{"formula": "rhombohedral ordered Ba0.25Ca0.75Al2", "sg": "R3m", "case": "neutral Ba on the Ca site (next to 12 Al, 3 Ba and 1 Ca), supercell size: 48 atoms, reference: pure elements", "xc": "DFT-r2SCAN", "formation energy E_f [eV]": 0.33}
{"formula": "monoclinic Fe13Ga9", "sg": "C2/m", "xc": "r²SCAN+rVV10", "density of states within about 0.4 eV of the Fermi energy [states/eV per atom]": 0.476, "spin polarization near the Fermi level [%]": -36.08, "maximum local spin moment [μB]": 2.794}
{"formula": "monoclinic AsP5", "sg": "Cm", "xc": "r²SCAN+D3(BJ)", "volume per atom [Å^3/atom]": 20.4}
{"formula": "(100) orthorhombic chromium monoboride surface", "case": "7.2-Å-thick slab", "experiment": "CrB (Cmcm): work function 3 eV (thermionic emission)", "xc": "r²SCAN+SOC", "remark": "doubtful", "WF [eV]": 4.53}
{"formula": "tetragonal ordered Mg0.125Cd0.75Zn0.125Se", "sg": "I-4m2", "case": "neutral Zn on the Cd site, 32 atoms per supercell", "xc": "vdW-DF3-opt2", "theoretical widest band gap in the vicinity of the Fermi level [eV]": 0.606, "theoretical E_gap (HOMO-LUMO) [eV]": 0.606}
{"formula": "chalcopyrite magnesium germanium diphosphide", "case": "Si substituting for Ge, 1/10 substitution", "experiment": "undoped MgGeP2 (sphalerite, F-43m): band gap 2.0 eV", "xc": "DFT-PBEsol", "theoretical widest band gap in the vicinity of the Fermi level [eV]": 1.286, "theoretical E_gap (HOMO-LUMO) [eV]": 1.286}
{"formula": "rhombohedral CoPdGe2Si2", "sg": "R3m", "xc": "HSEsol", "density of states within about 0.2 eV of the Fermi energy [states/eV per atom]": 0.176}
{"formula": "hexagonal YRu6P4", "sg": "P-6m2", "case": "neutral P vacancy (9-fold site), supercell size: 33 atoms, reference: pure elements", "xc": "DFT-HSE06", "remark": "doubtful: it includes the strain energy of another functional's geometry", "formation energy E_f [eV]": 6.70}
{"formula": "tetragonal SrMgPt2Sn", "sg": "I-4m2", "xc": "DFT-PBEsol", "minimum optical phonon frequency ω_min at the Γ point (imaginary modes negative) [cm^-1]": 86.41}
{"formula": "(10-10) hexagonal La3CoAl3Sn2 surface", "sg": "P-62m", "case": "6.4-Å-thick slab", "xc": "vdW-DF-C09", "remark": "doubtful", "density of states within about 0.2 eV of the Fermi energy [states/eV per atom]": 0.792}
{"formula": "La4PAs3", "sg": "Cmmm", "xc": "DFT-PBEsol", "E_f [eV/atom]": -1.54}
{"formula": "Mo2VS3Se3", "sg": "Cm", "case": "sheet, 2 layers", "xc": "r²SCAN+D3(BJ)", "remark": "doubtful", "WF [eV]": 5.61}
{"formula": "(100) monoclinic ordered In0.4Al0.6P0.4As0.6 surface", "sg": "C2", "case": "18.2-Å-thick slab", "xc": "r²SCAN+SOC", "remark": "doubtful: it includes the strain energy of another functional's geometry", "surface energy [J/m2]": 1.13}
{"formula": "MnIr5", "case": "slab cut parallel to the (010) plane, ca. 11 Å thick, outermost iridium exchanged for cobalt", "xc": "DFT-PBEsol", "magnetic moment per atom [μB per atom]": 0.82}
{"formula": "CsLiTeCl6", "sg": "P312", "case": "(11-20) surface, 6.6 Å film", "xc": "DFT-HSE06", "remark": "doubtful: it includes the strain energy of another functional's geometry", "surface energy [J/m2]": 0.16}
{"formula": "orthorhombic ordered Hf0.5Ti1.5Pt3Ni3", "sg": "Fmm2", "xc": "DFT-r2SCAN", "E_f [eV/atom]": -0.77}
{"formula": "cubic Zn4B6O13", "sg": "I-43m", "case": "Ga substituting for Zn, 1/8 substitution", "experiment": "undoped Zn4B6O13 (I-43m): band gap 5.8 eV", "xc": "DFT-r2SCAN", "theoretical widest band gap in the vicinity of the Fermi level [eV]": 2.848, "theoretical E_gap (HOMO-LUMO) [eV]": 0.725}
{"formula": "TaCo4Al5", "sg": "P4/mmm", "case": "(110) surface, 6.0 Å film", "xc": "DFT-r2SCAN", "density of states within about 0.2 eV of the Fermi energy [states/eV per atom]": 0.824}
{"formula": "wurtzite InAs", "sg": "P63mc", "experiment": "InAs (F-43m): shear modulus 28 GPa, Young's modulus 74 GPa", "xc": "DFT-r2SCAN", "shear modulus (VRH average) [GPa]": 28.39, "Hill Young's modulus E_H [GPa]": 73.15, "single-crystal elastic constant C11 [GPa]": 99.24, "single-crystal elastic constant C12 [GPa]": 42.06, "single-crystal elastic constant C13 [GPa]": 29.97, "single-crystal elastic constant C33 [GPa]": 115.3}
{"formula": "tetragonal Ta2NbIr", "sg": "P42/mmc", "case": "neutral Nb on the Ir site, 32 atoms per supercell", "xc": "rev-vdW-DF2", "density of states within about 0.4 eV of the Fermi energy [states/eV per atom]": 0.677}
{"formula": "rhombohedral lanthanum aluminum oxide", "case": "W substituting for Al, 1/8 substitution", "xc": "DFT-PBEsol", "total magnetization of the cell [μB]": 3}
{"formula": "Ba3MgO", "sg": "Pm-3m", "case": "Zn substituting for Mg, 1 in 8", "xc": "DFT-PBEsol", "substitution energy E_sub [eV]": 0.07}
{"formula": "(100) tetragonal Cs2AuMnBr6 surface", "sg": "I4/mmm", "case": "7.7-Å-thick slab", "xc": "r²SCAN+rVV10", "magnetic moment per atom [μB per atom]": 0.40}
{"formula": "trigonal Sn2PtSe6", "sg": "P-31m", "case": "P substituting for Se, 1/18 substitution", "xc": "DFT-HSE06", "remark": "doubtful", "theoretical widest band gap in the vicinity of the Fermi level [eV]": 0.608}
{"formula": "(100) monoclinic Fe10Si surface", "sg": "C2/m", "case": "5.0-Å-thick slab", "xc": "DFT-PBEsol", "surface energy [J/m2]": 3.24}
{"formula": "trigonal TiSn2Pt2Se10", "sg": "P3m1", "case": "neutral Li at an interstitial site, 45 atoms per supercell", "xc": "SOGGA", "theoretical E_gap (HOMO-LUMO) [eV]": 0.000}
{"formula": "triclinic MgNb4O10", "sg": "P1", "case": "Zr substituting for Nb (site 4 of 4), 1/8 substitution", "xc": "AM05", "substitution energy E_sub [eV]": -2.16}
{"formula": "Ir2S3", "sg": "Pbcn", "xc": "DFT-PBEsol", "volume per atom [Å^3/atom]": 15.4}
{"formula": "(10-10) hexagonal NbV2 surface", "sg": "P63/mmc", "case": "4.4-Å-thick slab", "xc": "WC", "remark": "doubtful: it includes the strain energy of another functional's geometry", "surface energy [J/m2]": 3.01}
{"formula": "rock salt cadmium(II) selenide", "case": "Mn substituting for Cd, 1/16 substitution", "xc": "OFR2", "density of states within about 0.4 eV of the Fermi energy [states/eV per atom]": 0.169, "spin polarization near the Fermi level [%]": 42.99, "total magnetization of the cell [μB]": 4.804, "maximum local spin moment [μB]": 4.222}
{"formula": "(110) tetragonal Ti3Fe2Pd surface", "sg": "P4/mmm", "case": "6.1-Å-thick slab", "xc": "r²SCAN+rVV10", "density of states within about 0.2 eV of the Fermi energy [states/eV per atom]": 0.859}
{"formula": "Cu3AsS4", "sg": "P-43m", "case": "Ge substituting for As, 1 in 4", "xc": "DFT (LDA)", "density of states within about 0.4 eV of the Fermi energy [states/eV per atom]": 0.430}